Q: What does DFT-HSE06 give for Ca3SnTe4 (P4/mmm)?
A: The computed minimum direct band gap is 0.98 eV.

Task: estimate the r²SCAN+rVV10 result for a (110)-oriented surface of cubic Li2PtSb (F-43m).
Answer: WF 4.15 eV

Task: estimate the r²SCAN0 result for cubic PbMg7Sc16O32 (P-43m).
Answer: crystallographic density D_x 3.95 g/cm^3 and energy relative to competing phases 66 meV atom⁻¹

Q: What does DFT-r2SCAN give for orthorhombic gadolinium scandate (Ibca)?
A: The net magnetization is 0.00 Bohr magnetons per atom.